crystal	system	method	remark	result
reaction of SiH3-OH with HF in water that breaks the Si-O bond	plus 3 explicit H2O, etchant conc. 1 M, proceeding associatively	ωB97M-V/C-PCM//B3LYP-D4	this method missed its lab check; in ωB97M-V/SMD it lies below a neighboring minimum, so is no barrier from that side	ΔG(separated reactants → TS1) for Si-F formation with 2 H transfers at 25 °C 59.6 kJ/mol; Gibbs energy ΔG at 25 °C of transition state 2 (2 hydrogen transfers) referenced to infinitely separated reactants 58.4 kJ/mol
cleavage of the Si-N bond in SiF3-N(SiH3)2 (a Si3N4 model cluster) by aqueous F⁻	plus 3 explicit H2O, etchant conc. 1 M, proceeding associatively	LC-ωPBE-D3(BJ)/SMD//B3LYP-D4	this method missed its lab check; no saddle was found, so a constrained structure stands in for it; in ωB97M-V/SMD it lies below a neighboring minimum, so is no barrier from that side	G_rel of the 1st TS (forming Si–F bond, 25 °C, zero at separated reactants) 35.2 kJ/mol
aqueous reaction of water with the SiBN model cluster B(OH)2-NHSiH3 that breaks the B–N bond	3 additional explicit water molecules, pure water, associative mechanism	ωB97M-V/C-PCM//B3LYP-D4	this method missed its lab check; in ωB97M-V/SMD it lies below a neighboring minimum, so is no barrier from that side	G_rel of the 1st TS (forming B–O bond, 25 °C, zero at separated reactants) 68.6 kJ/mol
the aqueous cleavage of the Ge-O bond of Ge(GeH3)3-OH (a cluster model of germanium) by H3PO4	3 further explicit waters, etchant at 1 mol/L, associative path	r2SCAN-D4/SMD//B3LYP-D4	this method missed its lab check; no saddle was found, so a constrained structure stands in for it	G_rel of the 1st TS (forming Ge–O bond, 25 °C, zero at separated reactants) 54.2 kJ/mol
the aqueous cleavage of the Si-O bond of SiF2-O in the ring SiF2O(SiH2O) (a cluster model of strained SiO2) by F⁻	3 further explicit waters, etchant at 1 mol/L, associative path	LC-ωPBE-D3(BJ)/SMD//B3LYP-D4	this method missed its lab check; no saddle was found, so a constrained structure stands in for it; in ωB97M-V/SMD it lies below a neighboring minimum, so is no barrier from that side	G_rel of the 1st TS (forming Si–F bond, 25 °C, zero at separated reactants) 36.5 kJ/mol
wet-chemical step in which aqueous OH⁻ breaks the Si-F bond on post-halogen-etch silicon (modeled as the cluster Si(SiH3)3-F)	plus 2 explicit H2O, etchant conc. 1 M, proceeding associatively	PBE0-D3(BJ)/SMD//B3LYP-D4	this method missed its lab check; no saddle was found, so a constrained structure stands in for it; in ωB97M-V/SMD it lies below a neighboring minimum, so is no barrier from that side	G(TS1) − G(separated reactants) for Si–O bond formation with H transfer at 25 °C 36.8 kJ/mol
hydrolysis of the Si–H bond of the silicon cluster model SiH(SiH3)2-H in water	4 additional explicit water molecules, pure water, associative mechanism	ωB97M-V/SMD//B3LYP-D4	this method missed its lab check; in ωB97M-V/SMD it lies below a neighboring minimum, so is no barrier from that side	ΔG(separated reactants → TS1) for Si-O formation with 2 H transfers at 25 °C 116.4 kJ/mol
the aqueous cleavage of the Ge-Ge bond of Ge(GeH3)F2-GeH3 (a cluster model of germanium) by OH⁻	3 further explicit waters, etchant at 1 mol/L, associative path	PBE0-D3(BJ)/SMD//B3LYP-D4	this method missed its lab check; no saddle was found, so a constrained structure stands in for it; in ωB97M-V/SMD it lies below a neighboring minimum, so is no barrier from that side	G_rel of the 1st TS (forming Ge–O bond, 25 °C, zero at separated reactants) 31.3 kJ/mol
aqueous-phase reaction of HF plus H3O⁺ with the titanium silicate model cluster Ti(OH)3–OSi(OH)3 that breaks the Ti–O bond	extra explicit H2O: 3, etchant: 1 mol/L, preassociated, pathway: metal binds incoming ligand first	ωB97M-V/C-PCM//B3LYP-D4	this method missed its lab check; in ωB97M-V/SMD it lies below a neighboring minimum, so is no barrier from that side; includes the metal's uptake of water; the metal may hold too few waters; forms with a further bridge, which can be much lower, were left out	G(TS1) − G(separated reactants) for Ti–F bond formation with H transfer at 25 °C -24.9 kJ/mol
the aqueous cleavage of the Si-H bond of Si(SiH3)(CH3)(OH)-H (a cluster model of silicon with carbon) by water	3 further explicit waters, in pure water, associative path	LC-ωPBE-D3(BJ)/SMD//B3LYP-D4	this method missed its lab check; in ωB97M-V/SMD it lies below a neighboring minimum, so is no barrier from that side	G(TS1) − G(separated reactants) for Si–O bond formation with H transfer at 25 °C 107.0 kJ/mol
breaking of the Ge-Si bond in a cluster model of SiGe, GeH3-SiH3, on reaction with F⁻ in the aqueous phase	3 extra explicit H2O, [etchant] = 1 M, direct route, no adduct	ωB97M-V/SMD//B3LYP-D4	this method missed its lab check; no saddle was found, so a constrained structure stands in for it; in ωB97M-V/SMD it lies below a neighboring minimum, so is no barrier from that side	Gibbs energy at 25 °C of transition state 1 (Ge–F formation with Ge–Si scission) with respect to the infinitely separated reactants 154.3 kJ/mol; Gibbs free energy of TS2 (Ge–O bond formation) relative to the separated reactants at 25 °C 159.0 kJ/mol
the aqueous cleavage of the Ge-Sn bond of GeF3-SnH3 (a cluster model of GeSn) by F⁻	3 further explicit waters, etchant at 1 mol/L, associative path	ωB97M-V/C-PCM//B3LYP-D4	this method missed its lab check; no saddle was found, so a constrained structure stands in for it; in ωB97M-V/SMD it lies below a neighboring minimum, so is no barrier from that side	G_rel of the 1st TS (forming Ge–F bond, 25 °C, zero at separated reactants) 29.2 kJ/mol
aqueous cleavage of the B-O bond of [B(OH)F2-OSiH3]⁻ (a cluster model of borosilicate glass) by F⁻	3 extra explicit H2O, [etchant] = 1 M, dissociative mechanism	ωB97M-V/C-PCM//B3LYP-D4	this method missed its lab check; no saddle was found, so a constrained structure stands in for it; in ωB97M-V/SMD it lies below a neighboring minimum, so is no barrier from that side; continuum solvation is poor at so high a charge	Gibbs energy of the first transition state relative to the separated reactants (B-O breaks, 25 °C) 123.3 kJ/mol; Gibbs free energy of TS2 (B–F bond formation) relative to the separated reactants at 25 °C 121.5 kJ/mol
the aqueous cleavage of the Ge-Si bond of GeH2(SiH3)-SiH3 (a cluster model of SiGe) by water (helped by ethylenediamine)	3 further explicit waters, etchant at 1 mol/L, direct path with no adduct	PBE0-D3(BJ)/SMD//B3LYP-D4	this method missed its lab check; no saddle was found, so a constrained structure stands in for it	Gibbs energy at 25 °C of transition state 1 (Ge–O formation with Ge–Si scission) with respect to the infinitely separated reactants 141.5 kJ/mol
splitting of the silicon–hydrogen bond of Si(OSiH3)(SiH3)2–H (a cluster mimicking the native oxide film on silicon) by OH⁻ in water	plus 3 explicit H2O, etchant conc. 1 M, proceeding associatively	PBE0-D3(BJ)/SMD//B3LYP-D4	this method missed its lab check; in ωB97M-V/SMD it lies below a neighboring minimum, so is no barrier from that side	G(TS1) − G(separated reactants) for Si–O bond formation with H transfer at 25 °C 36.9 kJ/mol
the aqueous cleavage of the Si-Cl bond of SiH3-Cl by HF2⁻	3 further explicit waters, etchant at 1 mol/L, associative path	r2SCAN-D4/SMD//B3LYP-D4	this method missed its lab check; no saddle was found, so a constrained structure stands in for it	G_rel of the 1st TS (forming Si–F bond, 25 °C, zero at separated reactants) 23.5 kJ/mol; ΔG_TS2 relative to the free reactants (Si-Cl breaking, T = 25 °C) -3.6 kJ/mol
aqueous cleavage of the Si-O bond of Si-OH at a corner of the cube Si8O12, whose other corners bear H (a cluster model of SiO2) by HF2⁻	plus 3 explicit H2O, etchant conc. 1 M, proceeding associatively	LC-ωPBE-D3(BJ)/SMD//B3LYP-D4	this method missed its lab check; in ωB97M-V/SMD it lies below a neighboring minimum, so is no barrier from that side	G(TS1) − G(separated reactants) for Si–F bond formation with H transfer at 25 °C 13.1 kJ/mol
the aqueous oxidation of the Ge-Si bond of GeH3-SiH3 (a cluster model of SiGe) by H2O2	3 further explicit waters, etchant at 1 mol/L, multistep oxidation	ωB97M-V/C-PCM//B3LYP-D4	this method missed its lab check; in ωB97M-V/SMD it lies below a neighboring minimum, so is no barrier from that side	ΔG(separated reactants → TS1) for Si-O formation with 2 H transfers at 25 °C 108.7 kJ/mol
aqueous cleavage of the Sn-O bond of Sn(CH3)(OH)2-OSn(OH)2CH3 (a cluster model of a tin-oxo resist) by F⁻	3 added explicit waters, c(etchant) = 1 mol/L, via initial addition of the new group to the metal	ωB97M-V/SMD//B3LYP-D4	this method missed its lab check; in ωB97M-V/SMD it lies below a neighboring minimum, so is no barrier from that side; includes the metal's uptake of water; the metal may hold too few waters; forms with a further bridge, which can be much lower, were left out	G_rel of the 1st TS (forming Sn–F bond, 25 °C, zero at separated reactants) 17.2 kJ/mol
breaking of the Si-Ge bond in a cluster model of SiGe, SiH(GeH3)F-GeH3, on reaction with OH⁻ in the aqueous phase	plus 3 explicit H2O, etchant conc. 1 M, proceeding associatively	ωB97M-V/C-PCM//B3LYP-D4	this method missed its lab check; in ωB97M-V/SMD it lies below a neighboring minimum, so is no barrier from that side	ΔG(separated reactants → TS1) for Si-O formation with 2 H transfers at 25 °C 29.3 kJ/mol
Si-Si cleavage step of SiGe etching by aqueous HF (modeled with the SiH(GeH3)(SiH3)-SiH3 cluster)	plus 3 explicit H2O, etchant conc. 1 M, proceeding associatively	LC-ωPBE-D3(BJ)/SMD//B3LYP-D4	this method missed its lab check; in ωB97M-V/SMD it lies below a neighboring minimum, so is no barrier from that side	ΔG(separated reactants → TS1) for Si-F formation with 2 H transfers at 25 °C 85.1 kJ/mol
the aqueous cleavage of the Si-Ge bond of SiH(GeH3)F-GeH3 (a cluster model of SiGe) by water	3 further explicit waters, in pure water, associative path	PBE0-D3(BJ)/SMD//B3LYP-D4	this method missed its lab check; in ωB97M-V/SMD it lies below a neighboring minimum, so is no barrier from that side	ΔG(separated reactants → TS1) for Si-O formation with 2 H transfers at 25 °C 61.7 kJ/mol; TS3 free energy referenced to the free reactants (H transfer, 25 °C) 58.3 kJ/mol
the aqueous oxidation of the Si-Ge bond of Si(GeH3)(OH)2-GeH3 (a cluster model of SiGe) by HOCl	3 further explicit waters, etchant at 1 mol/L, multistep oxidation	PBE0-D3(BJ)/SMD//B3LYP-D4	this method missed its lab check; in ωB97M-V/SMD it lies below a neighboring minimum, so is no barrier from that side	G(TS1) − G(separated reactants) for Si–O bond formation with H transfer at 25 °C 62.2 kJ/mol
the aqueous oxidation of the Si-Ge bond of SiH2F-GeH3 (a cluster model of SiGe) by peracetic acid	3 further explicit waters, etchant at 1 mol/L, multistep oxidation	ωB97M-V/C-PCM//B3LYP-D4	this method missed its lab check; in ωB97M-V/SMD it lies below a neighboring minimum, so is no barrier from that side	G(TS1) − G(separated reactants) for Si–O bond formation with H transfer at 25 °C 43.0 kJ/mol